Computed values

defect chalcopyrite ZnAl2Se4, fluorine-on-selenium substitution, at the allowed chemical potentials that minimize its formation energy
functional: r²SCAN with HSE06 band edges
remark: further charges may be stable
formation energy (charge +1, Fermi level at VBM): -0.40 eV
formation energy (charge -1, Fermi level at VBM): 4.45 eV